Formula, Symmetry, Case, Theory, Result
ScIn2YN4, C2/m, -, MS0, theoretical band-gap energy 2.18 eV
KAgC2, "P4/mmm, no. 123", -, rMS-RPBEl, cell volume per atom 26.5 Å³ per atom
CsBe4As3, "P4/mmm, no. 123", -, DFT (PBEsol), elastic-constant Debye temperature TD 355.7 K
V2Se, "P4/nmm, no. 129", -, r2SCAN+D3(BJ), DOS near EF (about ±0.2 eV) 0.780 states/eV per atom
Zr2N2O, "I4/mmm, no. 139", +1.6% (001) biaxial strain, DFT (PBEsol), E_strain 5.449 meV per atom; average in-plane stress (tensile positive) 3.126 GPa
NbRuRhPt, "Pmmm, no. 47", -, HSE06 hybrid DFT, formation energy from the elements -0.67 eV atom⁻¹
ordered YOBr0.5I0.5, "P4mm, no. 99", -, HSE06+D3, lowest zone-center optical phonon frequency (negative if imaginary) 55.07 cm-1
ZrTiV4Mo6, C2/m, -, r2SCAN meta-GGA, DOS near EF (about ±0.4 eV) 1.038 states/eV per atom